Calculated properties

rev-vdW-DF2 run on the reaction Ru(C2H5)Cp(CO)2* + H* → Ru(C2H5)(CO)2* + CpH* on Ru(10-15) precovered with 11.8 H per nm², 1.69 nm² cell (remark: this method missed its lab check on clean surfaces' barriers; only an estimate, as no saddle converged) finished: E_act vs. separately adsorbed reactants = 2.68 eV
RPBE//rev-vdW-DF2 run on reaction Mo(CH₃)Cl₄* + H* → MoCl₄* + CH₄* on the Mo(111) surface (remark: the path may rise further; a lower minimum lies just before the saddle; only an estimate, as no saddle converged; further bonds break past the saddle) finished: E_act vs. separately adsorbed reactants = 0.27 eV
r²SCAN+rVV10//rev-vdW-DF2 run on reaction H₂O* + F* → HF* + OH* on the Ir(100) surface (remark: the same calculation in rev-vdW-DF2 missed its lab check; a lower minimum lies just before the saddle; the top lies below the separated reactants or products) finished: E_act vs. separately adsorbed reactants = -0.12 eV